Simulation summary

Compound	Theory	Remark	Dissociation energy at 0 K [eV]
gas-phase fragmentation [GaH2(OH)]⁺ → [GaH2]⁺ + OH	ωB97M-V//ωB97X-D3(BJ)	not checked against measurements	1.09
the gas-phase dissociation ReOCl⁻ → ReCl + O⁻	ωB97M-V//ωB97X-D3(BJ)	not checked against measurements; a ground state's spin is unsure	7.06
the gas-phase dissociation ZrCl3Br⁻ → ZrCl3⁻ + Br	ωB97M-V//ωB97X-D3(BJ)	not checked against measurements; a ground state's spin is unsure	4.43
SeOBr2⁺ → Br⁺ + SeOBr in the gas phase	ωB97M-V//ωB97X-D3(BJ)	not checked against measurements	2.92